{"compound": "ZnInPS", "space_group": "R3m", "system": "V on Zn's site", "method": "r2SCAN with HSE06 band edges", "unpaired electrons (charge +1)": 2, "unpaired electrons (charge 0)": 3}